Computed values

TiAl(101)/Sr-terminated SrHfO$_{3}$(101) stack | r²SCAN+rVV10 (remark: this method failed a lab check: a work of adhesion's change between two substrates) | separation work 1.28 J m⁻² | min(W$_{sep}$, 2γ_metal) 1.28 J m⁻² | θ$_{c}$ 112 degrees
film of BaSb$_{2}$O$_{6}$(10$\bar{1}$2) on Ge$_{2}$ON$_{2}$(110) | r²SCAN+rVV10 | ideal work of separation (W$_{sep}$) 1.95 J m⁻² | minimum distance across the interface d$_{min}$ 1.77 angstrom | interface dipole 0.28 eV
Os(0001)/Sr-terminated SrMoO$_{3}$(001) stack | r²SCAN+rVV10 | separation work 1.59 J m⁻² | min(W$_{sep}$, 2γ_metal) 1.59 J m⁻² | θ$_{c}$ 124 degrees
film of Sr$_{2}$B$_{2}$O$_{5}$(001) on Sr$_{3}$V$_{2}$O$_{8}$(01$\bar{1}$2) | r²SCAN+rVV10 | ideal work of separation (W$_{sep}$) 1.32 J m⁻² | minimum distance across the interface d$_{min}$ 2.37 angstrom | interface dipole -0.85 eV
film of Dy$_{2}$O$_{3}$(110) on Ba$_{2}$OTe(001) | r²SCAN+rVV10 | ideal work of separation (W$_{sep}$) 0.88 J m⁻² | minimum distance across the interface d$_{min}$ 2.62 angstrom | interface dipole -0.45 eV
film of ScPt(110) on WSi$_{2}$(001) | r²SCAN+rVV10 | ideal work of separation (W$_{sep}$) 3.44 J m⁻² | minimum distance across the interface d$_{min}$ 2.40 angstrom | contact potential difference Φ(film) − Φ(substrate) -0.89 eV
Cr(110)/CaMoO$_{4}$(001) stack | r²SCAN+rVV10 (remark: this method failed a lab check: a work of adhesion's change between two substrates) | separation work 1.82 J m⁻² | min(W$_{sep}$, 2γ_metal) 1.82 J m⁻² | θ$_{c}$ 115 degrees
Ni(001)/HfSiO$_{4}$(101) stack | r²SCAN+rVV10 (remark: this method failed a lab check: a work of adhesion's change between two substrates) | separation work 1.57 J m⁻² | min(W$_{sep}$, 2γ_metal) 1.57 J m⁻² | θ$_{c}$ 117 degrees
film of Hf$_{5}$Te$_{4}$(110) on ThNi$_{2}$(10$\bar{1}$1) | r²SCAN+rVV10 | ideal work of separation (W$_{sep}$) 1.71 J m⁻² | minimum distance across the interface d$_{min}$ 2.55 angstrom | contact potential difference Φ(film) − Φ(substrate) 0.16 eV
film of GaSb(110) on GeF$_{2}$(011) | r²SCAN+rVV10 | ideal work of separation (W$_{sep}$) 0.23 J m⁻² | minimum distance across the interface d$_{min}$ 2.02 angstrom | interface dipole -0.04 eV
film of HoMg(110) on MgB$_{2}$(10$\bar{1}$1) | r²SCAN+rVV10 | ideal work of separation (W$_{sep}$) 2.52 J m⁻² | minimum distance across the interface d$_{min}$ 2.36 angstrom | contact potential difference Φ(film) − Φ(substrate) 0.12 eV
film of SrMoO$_{4}$(001) on tetragonal ZrO$_{2}$(100) | r²SCAN+rVV10 | ideal work of separation (W$_{sep}$) 0.94 J m⁻² | minimum distance across the interface d$_{min}$ 2.34 angstrom | interface dipole -0.05 eV
CuAu(101)/PtSi(011) stack | r²SCAN+rVV10 | separation work 2.40 J m⁻² | min(W$_{sep}$, 2γ_metal) 2.40 J m⁻² | θ$_{c}$ 45 degrees | equilibrium interfacial distance d$_{0}$ 1.85 angstrom
Ag(111)/brookite-structured TiO$_{2}$(001) stack | r²SCAN+rVV10 (remark: this method failed a lab check: a work of adhesion's change between two substrates) | separation work 0.78 J m⁻² | min(W$_{sep}$, 2γ_metal) 0.78 J m⁻² | θ$_{c}$ 112 degrees
film of Sb$_{2}$S$_{3}$(100) on YF$_{3}$(010) | r²SCAN+rVV10 | ideal work of separation (W$_{sep}$) 0.29 J m⁻² | minimum distance across the interface d$_{min}$ 2.84 angstrom | interface dipole -0.57 eV
film of GaO$_{2}$H(100) on YTaO$_{4}$(010) | r²SCAN+rVV10 | ideal work of separation (W$_{sep}$) 0.82 J m⁻² | minimum distance across the interface d$_{min}$ 1.62 angstrom | interface dipole -0.80 eV